Compound	Symmetry	Case	Functional	Remark	Result
Na2TiOS2	P2_1/c, monoclinic	n-type carriers	HSE06 + SOC	The electrons are so heavy that they may hop rather than move in bands, which the calculation assumes	Seebeck coefficient α for a doping density of 1e+18/cm³ at 900 K -838 uV/K; Seebeck coefficient α for a doping density of 1e+19/cm³ at 900 K -640 uV/K; Seebeck coefficient α for a doping density of 1e+20/cm³ at 900 K -441 uV/K; Seebeck coefficient α for a doping density of 1e+21/cm³ at 900 K -243 uV/K
Y2CrN4	P21/m	electrons	HSE06 + SOC	-	Seebeck coefficient α for a doping density of 1e+18/cm³ at 900 K -706 uV/K; Seebeck coefficient α for a doping density of 1e+19/cm³ at 900 K -507 uV/K; Seebeck coefficient α for a doping density of 1e+20/cm³ at 900 K -310 uV/K; Seebeck coefficient α for a doping density of 1e+21/cm³ at 900 K -124 uV/K
YCuMgSe3	P21/m	electrons	HSE06 + SOC	-	Seebeck coefficient α for a doping density of 1e+18/cm³ at 900 K -548 uV/K; Seebeck coefficient α for a doping density of 1e+19/cm³ at 900 K -352 uV/K; Seebeck coefficient α for a doping density of 1e+20/cm³ at 900 K -168 uV/K
cubic zinc peroxide	-	hole carriers	r2SCAN + SOC	-	Seebeck coefficient α for a doping density of 1e+18/cm³ at 900 K 788 uV/K; Seebeck coefficient α for a doping density of 1e+19/cm³ at 900 K 590 uV/K; Seebeck coefficient α for a doping density of 1e+20/cm³ at 900 K 394 uV/K; Seebeck coefficient α for a doping density of 1e+21/cm³ at 900 K 209 uV/K
AgHg2BSe4	I-4, tetragonal	n-type carriers	HSE06 + SOC	-	Seebeck coefficient α for a doping density of 1e+18/cm³ at 900 K -299 uV/K; Seebeck coefficient α for a doping density of 1e+19/cm³ at 900 K -161 uV/K
KBiO2	C2/c, monoclinic	n-type carriers	r2SCAN + SOC	-	Seebeck coefficient α for a doping density of 1e+18/cm³ at 900 K -595 uV/K; Seebeck coefficient α for a doping density of 1e+19/cm³ at 900 K -397 uV/K; Seebeck coefficient α for a doping density of 1e+20/cm³ at 900 K -207 uV/K; Seebeck coefficient α for a doping density of 1e+21/cm³ at 900 K -69 uV/K
C7H9N2NaO6	P-1, triclinic	n-type carriers	r2SCAN + SOC	The undoped crystal's own electrons and holes change the coefficient by 10 μV/K or more up to 10¹⁹ per cm³ at 900 K, and the second set's often at heavier doping and lower temperature too. Those values hang on the gap, and on giving electrons and holes the same relaxation time. r2SCAN usually makes a gap too narrow. HSE06 gives these bands a gap of 2.17 eV; The electrons are so heavy that they may hop rather than move in bands, which the calculation assumes	Seebeck coefficient α for a doping density of 1e+18/cm³ at 900 K -54 uV/K; Seebeck coefficient α for a doping density of 1e+19/cm³ at 900 K -610 uV/K; Seebeck coefficient α for a doping density of 1e+20/cm³ at 900 K -426 uV/K; Seebeck coefficient α for a doping density of 1e+21/cm³ at 900 K -228 uV/K
Mg2Nb2O7	C2/m, monoclinic	hole carriers	r2SCAN + SOC	-	Seebeck coefficient α for a doping density of 1e+18/cm³ at 900 K 766 uV/K; Seebeck coefficient α for a doping density of 1e+19/cm³ at 900 K 568 uV/K; Seebeck coefficient α for a doping density of 1e+20/cm³ at 900 K 372 uV/K; Seebeck coefficient α for a doping density of 1e+21/cm³ at 900 K 186 uV/K
AlSiP	R3m, rhombohedral	hole carriers	HSE06 + SOC	-	Seebeck coefficient α for a doping density of 1e+18/cm³ at 900 K 643 uV/K; Seebeck coefficient α for a doping density of 1e+19/cm³ at 900 K 445 uV/K; Seebeck coefficient α for a doping density of 1e+20/cm³ at 900 K 251 uV/K; Seebeck coefficient α for a doping density of 1e+21/cm³ at 900 K 91 uV/K
BaCaGa4O8	Imm2, orthorhombic	hole carriers	r2SCAN + SOC	-	Seebeck coefficient α for a doping density of 1e+18/cm³ at 900 K 844 uV/K; Seebeck coefficient α for a doping density of 1e+19/cm³ at 900 K 646 uV/K; Seebeck coefficient α for a doping density of 1e+20/cm³ at 900 K 448 uV/K; Seebeck coefficient α for a doping density of 1e+21/cm³ at 900 K 255 uV/K
Sr3SnSe4	Pmm2, orthorhombic	n-type carriers	r2SCAN + SOC	The undoped crystal's own electrons and holes change the coefficient by 10 μV/K or more up to 10¹⁸ per cm³ at 900 K, and the second set's often at heavier doping and lower temperature too. Those values hang on the gap, and on giving electrons and holes the same relaxation time. r2SCAN usually makes a gap too narrow. HSE06 gives these bands a gap of 0.98 eV	Seebeck coefficient α for a doping density of 1e+18/cm³ at 900 K -450 uV/K; Seebeck coefficient α for a doping density of 1e+19/cm³ at 900 K -304 uV/K; Seebeck coefficient α for a doping density of 1e+20/cm³ at 900 K -126 uV/K
LiSiBO4	I-4, tetragonal	hole carriers	r2SCAN + SOC	-	Seebeck coefficient α for a doping density of 1e+18/cm³ at 900 K 893 uV/K; Seebeck coefficient α for a doping density of 1e+19/cm³ at 900 K 695 uV/K; Seebeck coefficient α for a doping density of 1e+20/cm³ at 900 K 496 uV/K; Seebeck coefficient α for a doping density of 1e+21/cm³ at 900 K 298 uV/K